Within LDA, Cl$_3$Li$_2$Tl (space group P$\bar{4}$m2) is found to have an electron band mass of 0.43 m_e.

Within vdW-DF2, Co$_3$Pt$_4$W$_2$ (space group C2/m) (remark: doubtful: it includes the strain energy of another functional's geometry) is found to have a formation energy per atom of 0.0 eV per atom.

Within HSE06, BiLiSn$_3$Te$_5$(11$\bar{2}$0) surface (space group R3m) (6.6 Å film) is found to have a calculated E$_g$ (direct) of 0.773 eV.

Within HSEsol, the (001) surface of Ta4Mo (space group I4/mmm) (8.2 Å film) (remark: doubtful: it includes the strain energy of another functional's geometry) is found to have a surface energy per unit area of 3.2 J m⁻².

MoNbS$_8$TaZr (space group Pmm2) was studied in r2SCAN+D3(BJ), where its crystallographic density D$_x$ equals 4.996 g/cm3, its avg. NN distance r$_{NN}$ equals 2.461 Å, its lattice parameter along the a axis equals 3.341 Å, its length of lattice vector b equals 12.27 Å, its lattice constant c equals 5.820 Å and its Ta–neighbour distance averaged over the 6 closest atoms equals 2.467 Å.

The neutral silicon vacancy (V$_{\mathrm{Si}}$) in CuSiSr$_2$ (space group R3m) (28-atom cell) was studied in GGA-PBEsol, where its DOS within ~0.4 eV of E$_F$ equals 0.705 states/eV per atom.

Within r²SCAN, a (100) film of CaPd4In2 (about 8 Å thick (on the ordered crystal's own axes), with Ga for the outermost In) (remark: doubtful) is found to have a DOS within ~0.2 eV of E$_F$ of 0.461 states/eV per atom.

Arsenic substituting for sulfur (As$_{\mathrm{S}}$) (site 1 of 2) in GaHS (space group P1) (1 in 8) was studied in rVV10 (remark: doubtful: the moment doesn't fit the electron count, so bands are partly filled on this k-mesh), where its total spin moment m$_s$ of the cell equals 0.889 μ_B and its maximum site-projected spin moment equals 0.164 μ_B.

The neutral gallium vacancy (V$_{\mathrm{Ga}}$) in Ga$_3$Rh$_2$RuSc$_3$ (space group P$\bar{6}$2m) (27-atom cell, from the pure elements) was studied in r²SCAN, where its formation energy E$_f$ equals 2.3 eV.

CoRu$_2$Sc$_3$(101) surface (space group P4/mmm) (11.9 Å film) was studied in r2SCAN+rVV10, where its DOS within ~0.2 eV of E$_F$ equals 0.853 states/eV per atom.

Mn$_6$PdRh$_5$(010) surface (space group Cmmm) (19.1 Å film) was studied in HSE06, where its net magnetization equals 2.4 Bohr magnetons per atom.

BeS$_5$Zn$_4$ (space group I$\bar{4}$m2) was studied in GGA-PBEsol, where its Debye temperature Θ$_D$ from the average sound velocity equals 396.1 K.